DFT results

hybrid DFT (HSE06) run on NH4Sn(SO4)F (space group P21/c), (010) surface, ending in H over N, from the bulk band edges finished: EA = 0.78 eV
hybrid DFT (HSE06) run on orthorhombic Cu₂ZnSiSe₂S₂ (space group Fmm2), (111) facet, outermost layer a half-occupied layer of Zn, subsurface S, from the bulk band edges finished: EA = 3.98 eV